DFT results

DFT-PBE gives trigonal Pb2SbBr in P3m1, No. 156 (constrained to the Pb2SbI lattice) a C11 of 27.84 GPa, a C12 of 9.52 GPa, a C13 of 3.32 GPa, a C33 of -0.46 GPa and a C44 of -0.11 GPa.